First-principles data

Calculations on Cu2SiSe3 [Cc] with DFT-r2SCAN yield a √⟨u_a²⟩ of Se at 298 K of 0.095 Å, an rms vibrational amplitude of Se in the b direction at 298 K of 0.095 Å and a Se c-axis RMS displacement at 298 K of 0.100 Å.